| formula | case | functional | remark | nuclear quadrupole coupling constant C_Q of ¹⁷O [MHz] | EFG tensor asymmetry |
|---|---|---|---|---|---|
| low-density amorphous InGaZnO4 (5.53 g/cm³) | O atom (bonded to 1 In and 2 Ga at 1.83 to 2.22 Å), no defects, quench #4 | r2SCAN meta-GGA | such values missed their lab check; a learned potential made the glass | 5.54 | 0.78 |